Calculated properties

| Compound | Space group | Case | Theory | Remark | Result |
|---|---|---|---|---|---|
| MnTeMoO6 | P21212, #18 | 2D form, 1L nanosheet | PBEsol+DMFT | not the ground state | largest lasting moment of a d shell in the paramagnet 4.840 μB; largest instantaneous moment of a d shell 4.856 μB |
| FeCoPt4Ni2(1 0 0) | I4/mmm, #139 | 9.5 Å thin film | DFT-HSE06 | - | density of states within about 0.2 eV of the Fermi level 0.299 states/eV per atom; spin polarisation near the Fermi level -21.99 %; largest spin moment on one atom 3.717 μB |
| Ta2Pd | Fmmm, #69 | neutral Ta antisite on the Pd site, 27-atom simulation cell | optB86b-vdW | - | density of states within about 0.4 eV of the Fermi level 0.838 states/eV per atom |
| CrIr5 | P-62m, #189 | - | SevenNet-l3i5 (machine-learned potential) | - | formation energy -0.17 eV/atom |